{"compound": "the reaction Ru(tmm)* → Ru(CH2C(CH)CH2)* + H* on Ru(10-15)", "system": "tmm: trimethylenemethane", "method": "RPBE//rev-vdW-DF2", "activation energy from the adsorbed reactant [eV]": 0.86}
{"compound": "reaction Ni(cyclo[CCHCHCHCH])* → Ni* + cyclo[CCHCHCHCH]* on Ni/Si-terminated NiSi(111)", "method": "rev-vdW-DF2", "remark": "this method missed its lab check; the saddle is mainly another motion than the bond's breaking", "activation energy from the adsorbed reactant [eV]": 0.93}
{"compound": "CoH(PF3)2* dissociation to Co(PF3)2* + H* at the (0001) surface of cobalt", "method": "rev-vdW-DF2", "remark": "this method missed its lab check", "activation energy from the adsorbed reactant [eV]": 0.37}
{"compound": "the reaction CHCCH* → CHC* + CH* on Mo(321)", "method": "rev-vdW-DF2", "remark": "this method missed its lab check", "activation energy from the adsorbed reactant [eV]": 0.70}
{"compound": "splitting of adsorbed MoCl2 into adsorbed MoCl and one chlorine adatom on the silicon-terminated (10-11) plane of hexagonal MoSi2", "method": "rev-vdW-DF2", "remark": "this method missed its lab check; a bond is so stretched that an adsorbate may be little more than its pieces; the barrier may be too low, as DFT didn't follow the whole path; the barrier may be far too high, as the path may not begin at the reactant's lowest pose; the path may not begin at the reactant's pose", "activation energy from the adsorbed reactant [eV]": 0.41}
{"compound": "CHCOH* dissociation to CCOH* + H* at the (111) surface of copper", "method": "rev-vdW-DF2", "remark": "this method missed its lab check", "activation energy from the adsorbed reactant [eV]": 1.77, "transition-state level on the energy profile, with the gas-phase reactant as zero [eV]": -0.19}
{"compound": "CO(a) → C(a) + O(a) step on an Al3Ta(110) slab with Al termination", "method": "optB88-vdW//rev-vdW-DF2", "remark": "the same calculation in rev-vdW-DF2 missed its lab check", "activation energy from the adsorbed reactant [eV]": 0.67, "transition-state level on the energy profile, with the gas-phase reactant as zero [eV]": -0.24}
{"compound": "the reaction SiI2N(C(CH3)(NCH3))(CH3)* → SiIN(C(CH3)(NCH3))(CH3)* + I* on Co/Si-terminated CoSi(100)", "method": "optB88-vdW//rev-vdW-DF2", "remark": "the same calculation in rev-vdW-DF2 missed its lab check; the saddle has no imaginary mode on a rigid slab", "activation energy from the adsorbed reactant [eV]": 0.00}
{"compound": "reaction Ti(N(CH3)2)* → Ti* + N(CH3)2* on Si/Ti-terminated C54-TiSi2(131) (axes a < b < c)", "method": "optB88-vdW//rev-vdW-DF2", "remark": "the same calculation in rev-vdW-DF2 missed its lab check", "activation energy from the adsorbed reactant [eV]": 1.11}
{"compound": "the reaction SiHCl* → SiCl* + H* on Si-terminated PtSi(011) (axes b < a < c)", "method": "optB88-vdW//rev-vdW-DF2", "remark": "the same calculation in rev-vdW-DF2 missed its lab check", "activation energy from the adsorbed reactant [eV]": 0.52}
{"compound": "amidinate transfer from Al(Me-amd)Cl* to the Al/Rh-terminated RhAl(110) surface to give AlCl* and Me-amd*", "system": "Me-amd: N,N'-dimethylacetamidinate", "method": "rev-vdW-DF2", "remark": "this method missed its lab check", "activation energy from the adsorbed reactant [eV]": 0.33}
{"compound": "decomposition of adsorbed CHNH to adsorbed CH and adsorbed NH on N/Ti-terminated TiN(100)", "method": "RPBE//rev-vdW-DF2", "activation energy from the adsorbed reactant [eV]": 1.81}
{"compound": "*CH3CH2CH → *CH3CH2C + *H on Mo3Si(110) (Si-terminated)", "method": "optB88-vdW//rev-vdW-DF2", "remark": "the same calculation in rev-vdW-DF2 missed its lab check", "activation energy from the adsorbed reactant [eV]": 0.44}
{"compound": "CH2CCH* dissociation to CH2CC* + H* on the IrAl(110) surface exposing both Al and Ir", "method": "optB88-vdW//rev-vdW-DF2", "remark": "the same calculation in rev-vdW-DF2 missed its lab check; a much lower path may exist", "activation energy from the adsorbed reactant [eV]": 1.40}
{"compound": "HCO(ads) → CH(ads) + O(ads) on Rh(111) at a CHC precoverage of 4.0 nm⁻²", "system": "surface cell area 1.01 nm²", "method": "optB88-vdW//rev-vdW-DF2", "remark": "the same calculation in rev-vdW-DF2 missed its lab check on clean surfaces' barriers; the surface itself rearranges; the layer rearranges into a lower form than its reference; counts from the reactant's rearranged layer", "activation energy from the adsorbed reactant [eV]": 1.68}
{"compound": "the reaction CH3C(CH)O* → CH3CCH* + O* on Al/Co-terminated CoAl(110)", "method": "RPBE//rev-vdW-DF2", "activation energy from the adsorbed reactant [eV]": 0.50}
{"compound": "CH2NH* dissociation to CHNH* + H* at the (111) surface of iridium", "method": "rev-vdW-DF2", "remark": "this method missed its lab check; the saddle has no imaginary mode on a rigid slab", "activation energy from the adsorbed reactant [eV]": 0.71, "transition-state level on the energy profile, with the gas-phase reactant as zero [eV]": -1.20}
{"compound": "CHCHCCHC* dissociation to CCHCCHC* + H* at the (111) surface of nickel", "method": "RPBE//rev-vdW-DF2", "activation energy from the adsorbed reactant [eV]": 0.84}
{"compound": "surface reaction SiHCH3(a) → CH3(a) + SiH(a) on Si-terminated MnP-structured RhSi(011) (axes b < a < c)", "method": "optB88-vdW//rev-vdW-DF2", "remark": "the same calculation in rev-vdW-DF2 missed its lab check", "activation energy from the adsorbed reactant [eV]": 0.94}
{"compound": "RuH(PF3)4* → Ru(PF3)4* + H* on Ru/Si-terminated RuSi(110) with the CsCl structure", "method": "RPBE//rev-vdW-DF2", "remark": "only an estimate, as no saddle converged", "activation energy from the adsorbed reactant [eV]": 0.83}
{"compound": "O2* → 2 O* on Pt(111)", "method": "optB88-vdW//rev-vdW-DF2", "remark": "the same calculation in rev-vdW-DF2 missed its lab check", "activation energy from the adsorbed reactant [eV]": 0.32, "transition-state level on the energy profile, with the gas-phase reactant as zero [eV]": -0.52}
{"compound": "splitting of SiI2CH2CHCH2* into CH2CHCH2* and SiI2* on the NiSi2(111) surface with silicon as the outermost layer", "method": "optB88-vdW//rev-vdW-DF2", "remark": "the same calculation in rev-vdW-DF2 missed its lab check; a reactant or product has no intact minimum; further bonds break past the saddle", "activation energy from the adsorbed reactant [eV]": 1.02}
{"compound": "dissociation step Mo(NH)F5(ad) → MoF5(ad) + NH(ad) on β-Mo2N(001) with mixed Mo/N termination", "method": "rev-vdW-DF2", "remark": "this method missed its lab check", "activation energy from the adsorbed reactant [eV]": 0.21}
{"compound": "surface reaction CCCCC(ads) → CCCC(ads) + C(ads) on Ni-terminated δ-Ni2Si(100) (indexed with b < a < c)", "method": "rev-vdW-DF2", "remark": "this method missed its lab check", "activation energy from the adsorbed reactant [eV]": 1.35}